Simulation summary

## hexagonal cobalt monophosphide (CoP) (P6_3/mmc)
r2SCAN+rVV10 results
density: 6.40 g/cm³
cohesive energy: 4.70 eV/atom
states at Fermi level: 0.491 per eV per atom
measured: CoP (MnP type, Pnma): density 6.24 g/cm³

## trigonal Mo6Mg4CuN12 (P312), double counting: fixed, bands: r2scan, kelvin: 600
r2SCAN+DMFT at 600 K with a fixed double counting results
magnetic ions' share of the states at the poorer edge of the gap by DMFT, taken as 0 if there is no gap or a wide band sets it: 0.00 %

## orthorhombic AuTa3Sr (Pmma)
r²SCAN results
volume: 23 Å³/atom

## triclinic Nb2TaSe5 (P1)
r2SCAN+rVV10 results
remark: the magnetic order is undecided
magnetic moment: 0.0 μB/atom

## hexagonal Mn3C2N (P-6m2)
r²SCAN results
shear modulus: 167 GPa
Young's modulus: 384 GPa

## rhombohedral VRuAl2O6 (R3)
r2SCAN+U results
formation energy: -2.5 eV/atom

## CaPbO3 (R3c)
r²SCAN results
bulk modulus: 121 GPa

## CuMg2AlTe4 (I-42m)
HSE06 results
computed band gap: 2.5 eV

## Ni2Pd2Pt (R-3m)
r²SCAN results
density: 12.78 g/cm³
energy above competing phases: 14 meV/atom
cohesive energy: 4.69 eV/atom
states at Fermi level: 0.48 per eV per atom

## monoclinic Ti6CN3 (P2_1/m)
r²SCAN results
magnetic moment: 0.0 μB/atom

## rhombohedral WCu6O6F6 (R-3), (12-32) face
r²SCAN results
ionization potential: 6.6 eV

## tetragonal Mg3NTe2 (P4/nmm)
r2SCAN+rVV10 results
computed least direct gap: 0.93 eV

## orthorhombic FeAgRbF6 (Imma)
r²SCAN results
magnetic moment: 0.0 μB/atom

## orthorhombic FeMoGe (Pnma), double counting: fixed, bands: pbesol, kelvin: 600
PBEsol+DMFT at 600 K with a fixed double counting results
magnetic ions' share of the states at the poorer edge of the gap by DMFT, taken as 0 if there is no gap or a wide band sets it: 0.00 %

## orthorhombic Zn2RuLa (Cmcm)
r2SCAN+rVV10 results
formation energy: -0.3 eV/atom

## hexagonal Cu3Si2Bi3 (P6_3/mmc)
r2SCAN+rVV10 results
formation energy: 0.2 eV/atom

## monoclinic FeBrCl2 (C2/c), (30-1) face
r2SCAN+U+rVV10 results
remark: perhaps lowered by a distortion
surface energy: 0.1 J/m2

## tetragonal Ga7PdCa2 (P-4m2)
r2SCAN+DMFT at 600 K with a fixed double counting, paramagnetic results
paramagnet's gap by DMFT: 0.0 eV
mass enhancement by DMFT: 1.00
electronic heat capacity coefficient γ by DMFT, per formula unit: 8.4 mJ/(mol K²)
largest instantaneous local moment along one axis by DMFT: 0.70 μB
paramagnet's largest lasting local moment along one axis by DMFT: 0.02 μB

## beta-Cu2BaS2
DD-r2SCANH with spin-orbit coupling results
computed band gap: 1.4 eV
measured: Cu2BaS2 (α, Pnma): band gap 2.3 eV

## pseudobrookite TiGa2O5, (010) face
r²SCAN results
surface energy: 1.1 J/m2

## monoclinic boron oxide (B2O3) (Cc)
diffusion Monte Carlo on cohesion (with LDA's fixed nodes, against r2SCAN) results
correction by diffusion Monte Carlo to the cohesive energy: -0.06 eV per atom

## rhombohedral BaK7Cs3Sb4 (R3m)
HSE06 results
computed least direct gap: 1.41 eV

## CuAuCrO5 (P-1)
r2SCAN+U results
formation energy: -1.0 eV/atom

## trigonal AlCo2LaO5 (P3)
r2SCAN+U results
computed band gap: 1.7 eV